{"compound": "SrY₂O₄", "space_group": "Cmcm", "system": "Ca at the Sr position, 1 out of 4", "method": "r2SCAN+D3(BJ)", "remark": "doubtful: it includes the strain energy of another functional's geometry", "substitutional energy [eV]": -0.05}
{"compound": "AsNbO₄", "space_group": "P1̄", "system": "free-standing 2D crystal, 1L nanosheet", "method": "LDA", "calculated energy band gap [eV]": 2.93}
{"compound": "NaLa2IrO6", "space_group": "P21/c", "system": "neutral Li interstitial, 40-atom cell, from the pure elements", "method": "vdW-DF2", "remark": "doubtful: it includes the strain energy of another functional's geometry", "ΔEf [eV]": -1.27}
{"compound": "CrN", "space_group": "I4/mmm", "method": "HSE06", "largest local magnetic moment (spin contribution) [Bohr magnetons]": 2.698, "experimental value": "CrN (phase not stated): ordered moment = 2.4 μB (for Cr, 77 K)"}
{"compound": "Ca₅As₄P₄", "space_group": "C2/m", "system": "(010) surface plane, film thickness 6.0 Å", "method": "HISS", "ionization potential [eV]": 3.83}
{"compound": "SrCa₃Pd₄Ag₄", "space_group": "Pmm2", "method": "PET-OMat-S (machine-learned potential)", "E_f [eV per atom]": -0.51}
{"compound": "Pt₂AuAg₃", "space_group": "P3̄m1", "system": "(0001) surface plane, film thickness 14.1 Å", "method": "PBEsol", "remark": "doubtful", "density of states N(E) averaged over approximately EF ± 0.2 eV [states/eV per atom]": 0.381}
{"compound": "AgInS₂", "space_group": "Pna2₁", "system": "(100) surface plane, film thickness 10.5 Å", "method": "HSE06", "ionization potential [eV]": 6.33}